{"compound": "Sr2AlSbO6", "space_group": "Fm-3m, no. 225", "system": "+1.5% uniaxial strain along [110]", "method": "LAK", "volume [Å³/atom]": 12.0}